First-principles data

the gas-phase dissociative ionization e⁻ + TaCl4(NHtBu) → TaCl4⁺ + NHtBu + 2 e⁻ | B2GP-PLYP-D3(BJ)//ωB97X-D3(BJ) (remark: not checked against measurements) | thermochemical threshold energy at 0 K: 10.69 eV
HfO2/SiO2 on Si(001) (model 2), O atom (bonded to 2 Si at 1.64 to 1.65 Å with an angle of 152°; 1.6 Å from the defect's centre; 0.1 Å into the Si from the Si/SiO2 interface at the channel's lower face) at a Si dangling bond (backed by two Si and one O) (charge 0; spin moment 1 μB; 0.6 Å into the Si from the Si/SiO2 interface at the channel's lower face) in a stack | HSE06 ΔSCF (remark: atoms' shifts narrowly missed their lab check; one small model of the interface; the mean of any spin-split line; includes this model's interface dipole) | core-level O 1s binding-energy shift (relative to the mean line inside the amorphous SiO2 on the channel's upper face without the defect): -1.53 eV